Formula & System & Method & Remark & Result \\
\hline
pristine Ru(0001) & reaction Hf(NMe2)4 → C8H23HfN4* + H* (by C-H scission; Hf(NMe2)4 = tetrakis(dimethylamido)hafnium) at a full inhibitor layer of 1,3-diisopropylimidazol-2-ylidene (bound by IiPr → C9H15N2* + ½ H2; 1.9 per nm²), less one molecule per cell,, at a gas pressure of 10 Pa, in a 1.57 nm² simulation cell & transition-state theory on r2SCAN+rVV10 & not checked against measurements; assumes that the H is carried off; from a constrained structure, not a true saddle; the top may be a constrained point on the way into the layer; with estimated vibrations & log10(r_net / s⁻¹) per site at 150 °C, competing reactions neglected 4.1; log10(r_net / s⁻¹) per site at 250 °C, competing reactions neglected 3.2; log10(r_net / s⁻¹) per site at 350 °C, competing reactions neglected 1.8 \\
W(110) surface covered by half a monolayer of oxygen on triply coordinated sites in a (2×1) pattern & tetrakis(dimethylamido)hafnium adsorbed on a full inhibitor layer of aniline (bound by aniline → C6H6N* + ½ H2; 3.5 per nm²), less one molecule per cell,, 1.70 nm² surface unit cell & r2SCAN+rVV10 & not checked against measurements & molecular ΔE_ads (negative for binding) -1.13 eV \\
a-HfO₂ slab with 6.7 surface OH per nm² & reaction CoCp(CO)2 → Co(CO)2* + C5H5* (CoCp(CO)2 = dicarbonyl(cyclopentadienyl)cobalt), 1.19 nm² surface unit cell & rev-vdW-DF2//r2SCAN+rVV10 & r2SCAN+rVV10 missed its lab check on barriers; a lower path may exist; one patch of a glass that a learned potential made; the saddle may be that of another motion & Ea from the adsorbed state 2.30 eV; apparent barrier (transition state vs. separated reactants) 1.51 eV \\
bare TiN(100) slab & reaction C5H9O2* → C4H9* + CO2 at a full inhibitor layer of pivalic acid (bound by tBuCOOH → C5H9O2* + ½ H2; 3.9 per nm²), 1.78 nm² surface unit cell & rev-vdW-DF2//r2SCAN+rVV10 & r2SCAN+rVV10 missed its lab check on layers' densities and losses; the path was followed in a higher electronic state & ΔE_rxn to the adsorbed products 2.41 eV; energy cost of desorbing the volatile by-product 0.16 eV \\
a-Si₃N₄ slab terminated by NH₂ (4.3 nm⁻²) and NH (4.3 nm⁻²) & reaction N-H* + Al(iBu)3 → N-Al(iBu)2* + isobutane (Al(iBu)3 = triisobutylaluminium), 2.33 nm² surface unit cell & r2SCAN+rVV10 & this method missed its lab check on barriers; a lower path may exist; its edge-sharing tetrahedra may be unusually reactive; one patch of a glass that a learned potential made; the slab has a lower form & Ea from the adsorbed state 1.14 eV; apparent barrier (transition state vs. separated reactants) -0.84 eV \\
pristine Cu(111) & reaction C8H18O3P* + H2O → OctPO3H2 + OH* at a full inhibitor layer of octylphosphonic acid (bound by OctPO3H2 → PC8H18O3* + ½ H2; 5.4 per nm²), at a gas pressure of 10 Pa, in a 1.48 nm² simulation cell & transition-state theory on optB88-vdW//r2SCAN+rVV10 & r2SCAN+rVV10 missed its lab check on layers' densities and losses; a higher saddle may lie on the way; an unconfirmed saddle; includes a rearrangement of the surface; other bonds change too; with estimated vibrations & Arrhenius activation energy at 250 °C, relative to the adsorbed state 0.52 eV; log10[k(250 °C)/s⁻¹] for the adsorbed precursor state reacting 7.5 \\
a-SiO₂ slab with 4.1 surface OH per nm² & reaction O-[C10H23Si]* + Hf(NMe2)4 → O-Hf(NMe2)3* + [C10H23Si]NMe2 (Hf(NMe2)4 = tetrakis(dimethylamido)hafnium) at a full inhibitor layer of (dimethylamino)dimethyl(octyl)silane (bound by SiMe2(nOct)(NMe2) + H* → SiC10H23* + C2H7N; 2.8 per nm²), less one molecule per cell,, at a gas pressure of 10 Pa, in a 1.45 nm² simulation cell & transition-state theory on optB88-vdW//r2SCAN+rVV10 & not checked against measurements; a higher saddle may lie on the way; an unconfirmed saddle; one patch of a glass that a learned potential made; other bonds change too; the reference layer relaxed to a lower form; the separated products may be too high; the slab has a lower form; with estimated vibrations & log10(r_net / s⁻¹) per site at 150 °C, competing reactions neglected -24.2; log10(r_net / s⁻¹) per site at 250 °C, competing reactions neglected -20.8; log10(r_net / s⁻¹) per site at 350 °C, competing reactions neglected -18.4 \\
Mo native oxide, modeled as a-MoO₃ with 4.1 OH/nm² & reaction O-H* + MoO2Cl2 → O-MoO2Cl* + HCl at a full inhibitor layer of ethanol (bound by EtOH + OH* → C2H5O* + H2O; 3.4 per nm²), less one molecule per cell,, 1.46 nm² surface unit cell & r2SCAN+rVV10 & not checked against measurements; a structure isn't fully relaxed; one patch of a glass that a learned potential made & reaction energy to the fully separated products, referenced to the separated reactants -0.04 eV \\